Calculated properties

the aqueous oxidation of the Si-Si bond of SiH(NH2)2-SiH3 (a cluster model of silicon-rich nitride) by H2O2, 3 further explicit waters, etchant at 1 mol/L, multistep oxidation
functional: ωB97M-V/C-PCM//B3LYP-D4
remark: this method missed its lab check
reactant-complex free energy at 25 °C, referenced to the free reactants: 27.1 kJ mol⁻¹
free energy ΔG of the reaction intermediate referenced to infinitely separated reactants (adduct, 25 °C): -9.5 kJ mol⁻¹
G(TS2) − G(separated reactants) for Si–O bond making, Si–Si and O–O bond breaking and H transfer at 25 °C: 25.2 kJ mol⁻¹
Gibbs energy ΔG of the post-reactive complex relative to the reactants at infinite separation (25 °C): -558.7 kJ mol⁻¹

SiH(GeH₃)₂–OH + H2O (aqueous Si–O cleavage assisted by H₃PO₄, SiGe cluster model), associative attack at 1 molar etchant, with 3 more water molecules included explicitly
functional: LC-ωPBE-D3(BJ)/SMD//B3LYP-D4
remark: this method missed its lab check
reactant-complex free energy at 25 °C, referenced to the free reactants: 16.7 kJ mol⁻¹
relative Gibbs free energy of TS1 (Si-O bond forming and 2 H transfers, 25 °C, separated reactants set to zero): 61.8 kJ mol⁻¹
free energy ΔG of the reaction intermediate referenced to infinitely separated reactants (adduct, 25 °C): 62.8 kJ mol⁻¹
Gibbs energy ΔG of the post-reactive complex relative to the reactants at infinite separation (25 °C): 20.2 kJ mol⁻¹

acidic In–P hydrolysis (cluster: In(OH)₂(H₂O)-PH₂, model for: InP, etchant: aq. H₃O⁺), with 4 extra water molecules treated explicitly, 1 mol L⁻¹ etchant, via hydrolysis
functional: ωB97M-V/SMD//B3LYP-D4
remark: this method missed its lab check; includes the metal's uptake of water; the metal may hold too few waters
reactant-complex free energy at 25 °C, referenced to the free reactants: -47.9 kJ mol⁻¹
Gibbs free energy change from the isolated reactants to the first transition state, which involves hydrogen transfer, at 25 °C: 48.0 kJ mol⁻¹
ΔG of INT relative to isolated reactants at 25 °C (bond uncleaved, no new non-water ligand on the metal): -19.6 kJ mol⁻¹
Gibbs energy of the In–P cleavage transition state (TS2) at 25 °C measured from the reactants at infinite separation: -11.9 kJ mol⁻¹
Gibbs energy ΔG of the post-reactive complex relative to the reactants at infinite separation (25 °C): -25.1 kJ mol⁻¹

OH⁻ attack, with N(CH₃)₄⁺ present, on the Si-O bond of the BSG cluster Si(OH)₃-OB(OH)₂ in water, 1 M pre-complexed etchant, +3 explicit H2O, associative route
functional: r²SCAN-D4/SMD//B3LYP-D4
remark: this method missed its lab check
reactant-complex free energy at 25 °C, referenced to the free reactants: -36.0 kJ mol⁻¹
relative Gibbs free energy of TS1 (Si-O bond forming and 2 H transfers, 25 °C, separated reactants set to zero): 17.6 kJ mol⁻¹
free energy ΔG of the reaction intermediate referenced to infinitely separated reactants (adduct, 25 °C): -8.3 kJ mol⁻¹
Gibbs energy of the Si–O cleavage transition state (TS2) at 25 °C measured from the reactants at infinite separation: 8.9 kJ mol⁻¹
Gibbs energy ΔG of the post-reactive complex relative to the reactants at infinite separation (25 °C): -38.9 kJ mol⁻¹

SiF₃-Ge(GeH₃)₃ + H₂O₂ reaction in water (Si–Ge bond oxidation, cluster model of SiGe), extra explicit H2O: 3, etchant: 1 mol/L, reaction type: multistep oxidation
functional: ωB97M-V/SMD//B3LYP-D4
remark: this method missed its lab check
reactant-complex free energy at 25 °C, referenced to the free reactants: 28.8 kJ mol⁻¹
Gibbs energy of activation for TS1 measured from the separated reactants (Si-O formation and H transfer, 25 °C): 37.5 kJ mol⁻¹
free energy ΔG of the reaction intermediate referenced to infinitely separated reactants (adduct, 25 °C): 34.0 kJ mol⁻¹
G_rel of TS2 (Ge–O formation, Si–Ge and O–O scission, H-transfer, 25 °C, zero at isolated reactants): 67.8 kJ mol⁻¹
Gibbs energy ΔG of the post-reactive complex relative to the reactants at infinite separation (25 °C): -427.4 kJ mol⁻¹

Sn-O bond breaking in Sn(OH)₃-OSn(OH)₂CH₃ by aqueous OH⁻, as a cluster model of a tin-oxo resist, with 3 extra water molecules treated explicitly, 1 mol L⁻¹ etchant, via hydrolysis
functional: ωB97M-V/SMD//B3LYP-D4
remark: this method missed its lab check; includes the metal's uptake of water; the metal may hold too few waters; forms with a further bridge, which can be much lower, were left out
reactant-complex free energy at 25 °C, referenced to the free reactants: -101.6 kJ mol⁻¹
ΔGTS relative to the free reactants for Sn–O bond scission at 25 °C: -66.0 kJ mol⁻¹
Gibbs energy ΔG of the post-reactive complex relative to the reactants at infinite separation (25 °C): -83.4 kJ mol⁻¹

the aqueous cleavage of the In-N bond of In(NH2)2(NH3)-NHIn(NH2)2(NH3) (a cluster model of InN) by OH⁻, 3 further explicit waters, etchant at 1 mol/L, hydrolysis
functional: LC-ωPBE-D3(BJ)/SMD//B3LYP-D4
remark: this method missed its lab check; includes the metal's uptake of water; the metal may hold too few waters; forms with a further bridge, which can be much lower, were left out
reactant-complex free energy at 25 °C, referenced to the free reactants: -106.0 kJ mol⁻¹
ΔGTS relative to the free reactants for In–N bond scission at 25 °C: -61.5 kJ mol⁻¹
Gibbs energy ΔG of the post-reactive complex relative to the reactants at infinite separation (25 °C): -94.0 kJ mol⁻¹

the aqueous cleavage of the Si-O bond of Si(CH3)2(OH)-OSi(OH)3 (a cluster model of a low-k organosilicate) by HO2⁻ (keeping its O-O bond), 3 further explicit waters, etchant at 1 mol/L, associative path
functional: r²SCAN-D4/SMD//B3LYP-D4
remark: this method missed its lab check
reactant-complex free energy at 25 °C, referenced to the free reactants: -27.4 kJ mol⁻¹
Gibbs energy of activation for TS1 measured from the separated reactants (Si-O formation and H transfer, 25 °C): 34.8 kJ mol⁻¹
free energy ΔG of the reaction intermediate referenced to infinitely separated reactants (adduct, 25 °C): 21.0 kJ mol⁻¹
Gibbs energy of the Si–O cleavage transition state (TS2) at 25 °C measured from the reactants at infinite separation: 42.8 kJ mol⁻¹
Gibbs energy ΔG of the post-reactive complex relative to the reactants at infinite separation (25 °C): -9.4 kJ mol⁻¹

NH₂O⁻-induced splitting of Si(OH)₃-GeH₃ (SiGe model cluster) at its Si–Ge bond under aqueous conditions, associative attack at 1 molar etchant, with 3 more water molecules included explicitly
functional: r²SCAN-D4/SMD//B3LYP-D4
remark: this method missed its lab check
reactant-complex free energy at 25 °C, referenced to the free reactants: -35.1 kJ mol⁻¹
G_rel of the 1st TS (forming Si–O bond, 25 °C, zero at separated reactants): 7.9 kJ mol⁻¹
Gibbs free energy of the first intermediate (adduct) relative to the separated reactants at 25 °C: -4.3 kJ mol⁻¹
Gibbs energy of the Si–Ge cleavage transition state (TS2) at 25 °C measured from the reactants at infinite separation: 0.6 kJ mol⁻¹
relative Gibbs energy ΔG of INT2 (bond cleaved, incoming group bound to the central atom, 25 °C, separated reactants as zero): -46.1 kJ mol⁻¹
free energy of the H-transfer transition state TS3 relative to the isolated reactants at 25 °C: -40.3 kJ mol⁻¹

the aqueous cleavage of the Ge-O bond of Ge(OH)3-OGe(OH)3 (a cluster model of GeO2) by HF, 1 further explicit water, etchant at 1 mol/L, associative path
functional: LC-ωPBE-D3(BJ)/SMD//B3LYP-D4
remark: this method missed its lab check
reactant-complex free energy at 25 °C, referenced to the free reactants: 18.1 kJ mol⁻¹
Gibbs energy of activation for TS1 measured from the separated reactants (Ge-F formation and H transfer, 25 °C): 40.2 kJ mol⁻¹
Gibbs free energy of the first intermediate (adduct) relative to the separated reactants at 25 °C: 28.5 kJ mol⁻¹
Gibbs energy ΔG of the 2nd intermediate (addition complex) relative to the infinitely separated reactants at 25 °C: 12.0 kJ mol⁻¹
Gibbs free energy of TS3 (2 H transfers) relative to the separated reactants at 25 °C: 37.6 kJ mol⁻¹
G(INT3, adduct) − G(separated reactants) at 25 °C: 17.2 kJ mol⁻¹

GeH₂(SiH₃)-SiH₃ + H₂O₂ reaction in water (Ge–Si bond oxidation, cluster model of SiGe), extra explicit H2O: 6, etchant: 1 mol/L, reaction type: multistep oxidation
functional: PBE0-D3(BJ)/SMD//B3LYP-D4
remark: this method missed its lab check
reactant-complex free energy at 25 °C, referenced to the free reactants: 27.3 kJ mol⁻¹
G_rel of the 1st TS (forming Si–O bond, 25 °C, zero at separated reactants): 88.8 kJ mol⁻¹
Gibbs energy at 25 °C of intermediate 1 (bond not yet cleaved) with respect to the infinitely separated reactants: 84.1 kJ mol⁻¹
Gibbs energy of the Ge–Si cleavage transition state (TS2) at 25 °C measured from the reactants at infinite separation: 120.7 kJ mol⁻¹
Gibbs free energy of the second intermediate (bond cleaved, nothing in its place) relative to the separated reactants at 25 °C: 100.6 kJ mol⁻¹
Gibbs energy of the third transition state relative to the separated reactants (Ge-O forms, O-O breaks and H transfer, 25 °C): 123.3 kJ/mol

Si–Si bond rupture in aqueous medium with OH⁻ as the etching species (silicon represented by the cluster Si(OH)₃–SiH₂F), associative attack at 1 molar etchant, with 3 more water molecules included explicitly
functional: ωB97M-V/SMD//B3LYP-D4
remark: this method missed its lab check
reactant-complex free energy at 25 °C, referenced to the free reactants: -19.6 kJ mol⁻¹
Gibbs energy of activation for TS1 measured from the separated reactants (Si-O formation and H transfer, 25 °C): 25.4 kJ mol⁻¹
Gibbs free energy of the first intermediate (adduct) relative to the separated reactants at 25 °C: 0.2 kJ mol⁻¹
Gibbs free energy of TS2 (Si–Si bond cleavage) relative to the separated reactants at 25 °C: 15.1 kJ mol⁻¹
relative Gibbs energy ΔG of INT2 (bond cleaved, incoming group bound to the central atom, 25 °C, separated reactants as zero): -32.8 kJ mol⁻¹
free energy of the H-transfer transition state TS3 relative to the isolated reactants at 25 °C: -27.3 kJ mol⁻¹

InCl₂(H₂O)-NH₂ + Br₂ reaction in water (In–N bond oxidation, cluster model of InN), extra explicit H2O: 3, etchant: 1 mol/L, reaction type: multistep oxidation
functional: LC-ωPBE-D3(BJ)/SMD//B3LYP-D4
remark: this method missed its lab check; includes the metal's uptake of water; the metal may hold too few waters
reactant-complex free energy at 25 °C, referenced to the free reactants: 16.3 kJ mol⁻¹
relative free energy of intermediate 1 from the separated reactants, bond intact and no new group except water on the metal, 25 °C: 9.4 kJ mol⁻¹
ΔG_INT2 vs. infinitely separated reactants, intact bond and no new non-aqua ligand at the metal after oxidant scission, 25 °C: -20.4 kJ mol⁻¹
TS3 free energy referenced to the free reactants (In-Br bond making, 25 °C): 6.8 kJ mol⁻¹
Gibbs energy of the third intermediate relative to the separated reactants (with the bond whole and a new group other than water on the metal after the oxidant has split, 25 °C): -26.7 kJ/mol
ΔG‡ of TS4 (In–N bond scission) measured from the separated reactants at 25 °C: 5.6 kJ mol⁻¹

the aqueous cleavage of the Si-N bond of SiF3-N(CH3)SiH3 (a cluster model of SiCN) by HF2⁻, 3 further explicit waters, etchant at 1 mol/L, associative path
functional: ωB97M-V/C-PCM//B3LYP-D4
remark: this method missed its lab check
reactant-complex free energy at 25 °C, referenced to the free reactants: 33.3 kJ mol⁻¹
G_rel of the 1st TS (forming Si–F bond, 25 °C, zero at separated reactants): 33.6 kJ mol⁻¹
Gibbs free energy of the first intermediate (adduct) relative to the separated reactants at 25 °C: -10.6 kJ mol⁻¹
Gibbs free energy of the second transition state (H transfer) relative to the separated reactants at 25 °C: 6.0 kJ mol⁻¹
Gibbs energy ΔG of the 2nd intermediate (addition complex) relative to the infinitely separated reactants at 25 °C: -8.6 kJ mol⁻¹
TS3 free energy referenced to the free reactants (Si-O bond making, 25 °C): -2.0 kJ mol⁻¹

the aqueous cleavage of the Si-N bond of Si(NH2)2(OH)-NHSiH3 (a cluster model of silicon nitride) by HF, no further explicit waters, etchant at 1 mol/L, associative path
functional: LC-ωPBE-D3(BJ)/SMD//B3LYP-D4
remark: this method missed its lab check
reactant-complex free energy at 25 °C, referenced to the free reactants: -15.4 kJ mol⁻¹
G_rel of the 1st TS (forming Si–F bond, 25 °C, zero at separated reactants): 10.2 kJ mol⁻¹
Gibbs free energy of the first intermediate (adduct) relative to the separated reactants at 25 °C: -73.5 kJ mol⁻¹
Gibbs free energy of the second transition state (H transfer) relative to the separated reactants at 25 °C: 40.4 kJ mol⁻¹
Gibbs energy ΔG of the 2nd intermediate (addition complex) relative to the infinitely separated reactants at 25 °C: -7.4 kJ mol⁻¹
G(TS3, Si-N breaking) − ΣG(isolated reactants) at 25 °C: 1.1 kJ mol⁻¹

the aqueous cleavage of the Si-Si bond of SiH(OH)-Si on an edge of a ten-atom cage cut from silicon and capped with H, as on a (100) face (a cluster model of silicon) by acid hydrolysis with H3O⁺, 3 further explicit waters, etchant at 1 mol/L, direct path with no adduct
functional: PBE0-D3(BJ)/SMD//B3LYP-D4
remark: this method missed its lab check; probably too high, as the hydronium must stay beside the bond
reactant-complex free energy at 25 °C, referenced to the free reactants: 20.9 kJ mol⁻¹
relative Gibbs free energy of transition state 1 at 25 °C (Si–O bond making, Si–Si bond breaking and H transfer, separated reactants = 0): 133.6 kJ mol⁻¹
free energy at 25 °C of the bond-cleaved intermediate with a new group on the centre, relative to the isolated reactants: 124.6 kJ mol⁻¹
Gibbs energy ΔG of the post-reactive complex relative to the reactants at infinite separation (25 °C): -14.2 kJ mol⁻¹

aqueous-phase hydrolysis of the W-O linkage by water in the WO₂(OH)-OWO₂OH cluster representing WO₃, no added explicit water, 1 mol L⁻¹ etchant, hydrolytic cleavage path
functional: ωB97M-V/C-PCM//B3LYP-D4
remark: this method missed its lab check; includes the metal's uptake of water; the metal may hold too few waters; forms with a further bridge, which can be much lower, were left out
reactant-complex free energy at 25 °C, referenced to the free reactants: -9.3 kJ mol⁻¹
ΔGTS relative to the free reactants for W–O bond scission at 25 °C: 20.4 kJ mol⁻¹
Gibbs energy ΔG of the post-reactive complex relative to the reactants at infinite separation (25 °C): 45.3 kJ mol⁻¹

Si–H bond cleavage by water, assisted by aqueous NH₃, in Si(SiH₃)(OH)₂-H (a cluster model of Si), associative attack at 1 molar etchant, with 3 more water molecules included explicitly
functional: r²SCAN-D4/SMD//B3LYP-D4
remark: this method missed its lab check
reactant-complex free energy at 25 °C, referenced to the free reactants: 1.6 kJ mol⁻¹
Gibbs energy of activation for TS1 measured from the separated reactants (Si-O formation and H transfer, 25 °C): 39.7 kJ mol⁻¹
free energy ΔG of the reaction intermediate referenced to infinitely separated reactants (adduct, 25 °C): 34.4 kJ mol⁻¹
ΔG(separated reactants → TS2) for Si–H bond cleavage with transfer of H at 25 °C: 44.9 kJ mol⁻¹
Gibbs energy ΔG of the post-reactive complex relative to the reactants at infinite separation (25 °C): -87.6 kJ mol⁻¹

aqueous cleavage of the Zn-O bond of Zn(OH)(H2O)2-OZn(OH)(H2O)2 (a cluster model of an oxide of In, Ga, Zn or Sn, such as IGZO or ITO) by HO2⁻ (keeping its O-O bond), microsolvated by 3 extra waters, 1 mol/L etchant, metal binds the entering ligand first
functional: ωB97M-V/C-PCM//B3LYP-D4
remark: this method missed its lab check; includes the metal's uptake of water; the metal may hold too few waters; forms with a further bridge, which can be much lower, were left out
reactant-complex free energy at 25 °C, referenced to the free reactants: -56.6 kJ mol⁻¹

aqueous-phase hydrolysis of the Si-O linkage by water in the Si(OSiH₃)F₂-OSiH₃ cluster representing SiO₂, etchant at 1 mol/L, no additional explicit waters, direct adduct-free path
functional: DLPNO-CCSD(T)/CBS//B3LYP-D4 plus ωB97M-V/SMD solvation
remark: this method missed its lab check
reactant-complex free energy at 25 °C, referenced to the free reactants: 15.7 kJ mol⁻¹
TS ΔG relative to infinitely separated reactants, Si-O bond formation, Si-O bond cleavage and H transfer, 25 °C: 138.8 kJ mol⁻¹
Gibbs energy ΔG of the post-reactive complex relative to the reactants at infinite separation (25 °C): 31.4 kJ mol⁻¹

Si-N bond-breaking reaction in wet etching of silicon nitride (modeled as a Si(NHSiH₃)₂(NH₂)-NHSiH₃ cluster) by aqueous OH⁻ with N(CH₃)₄⁺, 1 M pre-complexed etchant, +3 explicit H2O, associative route
functional: LC-ωPBE-D3(BJ)/SMD//B3LYP-D4
remark: this method missed its lab check
reactant-complex free energy at 25 °C, referenced to the free reactants: 25.5 kJ mol⁻¹
G_rel of the 1st TS (forming Si–O bond, 25 °C, zero at separated reactants): 47.5 kJ mol⁻¹
Gibbs free energy of the first intermediate (adduct) relative to the separated reactants at 25 °C: 24.9 kJ mol⁻¹
Gibbs free energy of the second transition state (H transfer) relative to the separated reactants at 25 °C: 41.4 kJ mol⁻¹
Gibbs energy ΔG of the 2nd intermediate (addition complex) relative to the infinitely separated reactants at 25 °C: 42.2 kJ mol⁻¹
Gibbs energy ΔG of the post-reactive complex relative to the reactants at infinite separation (25 °C): -27.6 kJ mol⁻¹

aqueous cleavage of the Si-H bond of Si-H on the dimer of a nine-atom cage cut from Si(100) and capped with H (a cluster model of silicon) by acid hydrolysis with H3O⁺, 3 extra explicit H2O, [etchant] = 1 M, direct route, no adduct
functional: r²SCAN-D4/SMD//B3LYP-D4
remark: this method missed its lab check; probably too high, as the hydronium must stay beside the bond
reactant-complex free energy at 25 °C, referenced to the free reactants: 36.3 kJ mol⁻¹
activation free energy ΔG‡ for Si–H scission with Si–O bond formation and H transfer at 25 °C (referenced to infinitely separated reactants): 155.4 kJ mol⁻¹
Gibbs energy ΔG of the post-reactive complex relative to the reactants at infinite separation (25 °C): -2.0 kJ mol⁻¹

Si–Si bond scission in Si(SiH₃)₃-SiH₃ (Si cluster model) by aqueous F⁻ in the presence of NH₄⁺, reactants plus 3 explicit H2O, preformed etchant complex conc. 1 M, direct non-adduct route
functional: PBE0-D3(BJ)/SMD//B3LYP-D4
remark: this method missed its lab check
reactant-complex free energy at 25 °C, referenced to the free reactants: 29.9 kJ mol⁻¹
free energy at 25 °C of the bond-cleaved intermediate with a new group on the centre, relative to the isolated reactants: 125.4 kJ mol⁻¹
Gibbs free energy of the second transition state (H transfer) relative to the separated reactants at 25 °C: 138.2 kJ mol⁻¹
Gibbs energy ΔG of the post-reactive complex relative to the reactants at infinite separation (25 °C): 36.0 kJ mol⁻¹

OH⁻-induced splitting of Ti(OH)₃-OTi(OH)₃ (TiO₂ model cluster) at its Ti–O bond under aqueous conditions, 1 further explicit water, etchant at 1 mol/L, hydrolysis
functional: ωB97M-V/SMD//B3LYP-D4
remark: this method missed its lab check; includes the metal's uptake of water; the metal may hold too few waters; with so few waters the separated reactants lie too high, so the etchant seems too reactive; forms with a further bridge, which can be much lower, were left out
reactant-complex free energy at 25 °C, referenced to the free reactants: -64.2 kJ mol⁻¹
ΔGTS relative to the free reactants for Ti–O bond scission at 25 °C: -35.2 kJ mol⁻¹
Gibbs energy ΔG of the post-reactive complex relative to the reactants at infinite separation (25 °C): -42.0 kJ mol⁻¹

Ge–H bond of the Ge cluster GeH₂(GeH₃)–H oxidized by aqueous H₂O₂ in the presence of HCl, one-step oxidation by 1 molar preassociated etchant with 3 added explicit waters
functional: ωB97M-V/C-PCM//B3LYP-D4
remark: this method missed its lab check
reactant-complex free energy at 25 °C, referenced to the free reactants: 39.3 kJ mol⁻¹
Gibbs energy ΔG of the post-reactive complex relative to the reactants at infinite separation (25 °C): -343.5 kJ mol⁻¹

In(OH)₂(H₂O)-PH₂ + H₂O₂ reaction in water (In–P bond oxidation, cluster model of InP), etchant conc. 1 M, multistep oxidation, 0 extra explicit H2O
functional: r²SCAN-D4/SMD//B3LYP-D4
remark: this method missed its lab check; includes the metal's uptake of water; the metal may hold too few waters
reactant-complex free energy at 25 °C, referenced to the free reactants: -4.7 kJ mol⁻¹
free energy of the first TS referenced to the isolated reactants, 2 H transferred, T = 25 °C: 87.4 kJ mol⁻¹
relative free energy of intermediate 1 from the separated reactants, bond intact and no new group except water on the metal, 25 °C: 38.7 kJ mol⁻¹
ΔG_TS2 (In-O bond forming + H transfer, T = 25 °C, relative to the free reactants): 62.1 kJ mol⁻¹
Gibbs free energy of the second intermediate (bond intact, new non-water ligand on the metal) relative to the separated reactants at 25 °C: 31.7 kJ mol⁻¹
TS3 ΔG relative to infinitely separated reactants, P-O bond formation, In-P bond cleavage, O-O bond cleavage and H transfer, 25 °C: 70.6 kJ mol⁻¹

germanium Ge-Ge bond oxidation (aqueous, oxidizer H₂SO₅, cluster model Ge(GeH₃)₃-GeH₃), one-step oxidation by 1 molar preassociated etchant with 3 added explicit waters
functional: ωB97M-V/SMD//B3LYP-D4
remark: this method missed its lab check
reactant-complex free energy at 25 °C, referenced to the free reactants: 26.8 kJ mol⁻¹
Gibbs energy ΔG of the post-reactive complex relative to the reactants at infinite separation (25 °C): -344.8 kJ mol⁻¹

the aqueous cleavage of the Ga-O bond of Ga(OH)2(H2O)-OGa(OH)2(H2O) (a cluster model of Ga2O3) by H2SO4, 3 further explicit waters, etchant at 1 mol/L, its parts already together, a path on which the metal first binds the new group
functional: ωB97M-V/SMD//B3LYP-D4
remark: this method missed its lab check; includes the metal's uptake of water; the metal may hold too few waters; forms with a further bridge, which can be much lower, were left out
reactant-complex free energy at 25 °C, referenced to the free reactants: -62.5 kJ mol⁻¹
G_rel of the 1st TS (forming Ga–O bond, 25 °C, zero at separated reactants): -48.6 kJ mol⁻¹
relative Gibbs energy ΔG of the intermediate (bond uncleaved, incoming non-water group bound to the metal, 25 °C, separated reactants as zero): -80.5 kJ mol⁻¹
Gibbs free energy of TS2 (Ga–O bond cleavage with H transfer) relative to the separated reactants at 25 °C: -24.5 kJ mol⁻¹
Gibbs energy ΔG of the post-reactive complex relative to the reactants at infinite separation (25 °C): -66.7 kJ mol⁻¹

aqueous oxidation of the Si-Sb bond of SiF3-SbH2 (a cluster model of antimony-doped silicon) by H2O2, extra explicit H2O: 3, etchant: 1 mol/L, reaction type: multistep oxidation
functional: r²SCAN-D4/SMD//B3LYP-D4
remark: this method missed its lab check
reactant-complex free energy at 25 °C, referenced to the free reactants: 29.0 kJ mol⁻¹
Gibbs energy of activation for TS1 measured from the separated reactants (Si-O formation and H transfer, 25 °C): 24.0 kJ mol⁻¹
free energy ΔG of the reaction intermediate referenced to infinitely separated reactants (adduct, 25 °C): 17.2 kJ mol⁻¹
G_rel of TS2 (Sb–O formation, Si–Sb and O–O scission, H-transfer, 25 °C, zero at isolated reactants): 6.9 kJ mol⁻¹
Gibbs energy ΔG of the post-reactive complex relative to the reactants at infinite separation (25 °C): -420.3 kJ mol⁻¹

the aqueous cleavage of the Si-H bond of Si(OSiH3)(SiH3)2-H (a cluster model of silicon's native oxide) by HF2⁻ with NH4⁺, 3 further explicit waters, etchant at 1 mol/L, its parts already together, associative path
functional: ωB97M-V/SMD//B3LYP-D4
remark: this method missed its lab check
reactant-complex free energy at 25 °C, referenced to the free reactants: 29.5 kJ mol⁻¹
relative Gibbs free energy of TS1 (Si-F bond forming and 2 H transfers, 25 °C, separated reactants set to zero): 45.3 kJ mol⁻¹
free energy ΔG of the reaction intermediate referenced to infinitely separated reactants (adduct, 25 °C): 37.4 kJ mol⁻¹
ΔG(separated reactants → TS2) for Si–H bond cleavage with transfer of H at 25 °C: 63.7 kJ mol⁻¹
Gibbs energy ΔG of the post-reactive complex relative to the reactants at infinite separation (25 °C): -74.1 kJ mol⁻¹

the aqueous cleavage of the Si-Ge bond of Si(GeH3)(OH)2-GeH3 (a cluster model of SiGe) by F⁻, 4 further explicit waters, etchant at 1 mol/L, associative path
functional: ωB97M-V/SMD//B3LYP-D4
remark: this method missed its lab check
reactant-complex free energy at 25 °C, referenced to the free reactants: 11.6 kJ mol⁻¹
G_rel of the 1st TS (forming Si–F bond, 25 °C, zero at separated reactants): 29.9 kJ mol⁻¹
Gibbs free energy of the first intermediate (adduct) relative to the separated reactants at 25 °C: 17.5 kJ mol⁻¹
Gibbs energy of the Si–Ge cleavage transition state (TS2) at 25 °C measured from the reactants at infinite separation: 23.2 kJ mol⁻¹
relative Gibbs energy ΔG of INT2 (bond cleaved, incoming group bound to the central atom, 25 °C, separated reactants as zero): -1.0 kJ mol⁻¹
free energy of the H-transfer transition state TS3 relative to the isolated reactants at 25 °C: 14.5 kJ mol⁻¹

aqueous Si-O scission with H₃PO₄ as the etching species (SiH₂(GeH₃)-OH cluster for SiGe), 3 extra explicit H2O, [etchant] = 1 M, direct route, no adduct
functional: ωB97M-V/C-PCM//B3LYP-D4
remark: this method missed its lab check
reactant-complex free energy at 25 °C, referenced to the free reactants: 26.6 kJ mol⁻¹
ΔG‡ relative to separated reactants (Si-O forming, Si-O breaking, 3 H transfers, 25 °C): 80.5 kJ mol⁻¹
Gibbs energy ΔG of the post-reactive complex relative to the reactants at infinite separation (25 °C): 11.5 kJ mol⁻¹